Computed values

According to r²SCAN+rVV10, the reaction H* + H* → H2(g) (recombinative desorption) at neighbouring atoms of two dimers in one row (Ge-H and Ge-H) on otherwise clean Si0.5Ge0.5(001)-2×1, strained to the lattice of Si (−2.0%) (2.36 nm² cell) (remark: one random arrangement of the alloy) has a H-H distance at the transition state (a bond that the reaction forms) of 1.04 Å, a Ge-H distance at the transition state (a bond that the reaction breaks, shorter of two) of 1.81 Å, a Ge-H distance at the transition state (a bond that the reaction breaks, longer of two) of 1.83 Å and a lower bound on the transition state's imaginary frequency of 917 cm-1.

According to r²SCAN+rVV10, the reaction H* + H* → H2(g) (recombinative desorption) at the two atoms of one dimer (Si-H and Si-H) on otherwise clean Si(001)-2×1, strained by −3.0% in its plane (2.22 nm² cell) has a H-H distance at the transition state (a bond that the reaction forms) of 1.01 Å, a Si-H distance at the transition state (a bond that the reaction breaks, shorter of two) of 1.65 Å, a Si-H distance at the transition state (a bond that the reaction breaks, longer of two) of 2.03 Å and a lower bound on the transition state's imaginary frequency of 955 cm-1.

At the r²SCAN+rVV10 level, the reaction H* + H* → H2(g) (recombinative desorption) at neighbouring atoms of two dimers in one row (Ge-H and Ge-H) on otherwise clean Ge(001)-2×1, strained by +1.5% in its plane (2.64 nm² cell) shows a H-H distance at the transition state (a bond that the reaction forms) of 1.07 Å, a Ge-H distance at the transition state (a bond that the reaction breaks, shorter of two) of 1.82 Å, a Ge-H distance at the transition state (a bond that the reaction breaks, longer of two) of 1.83 Å and a lower bound on the transition state's imaginary frequency of 1090 cm-1.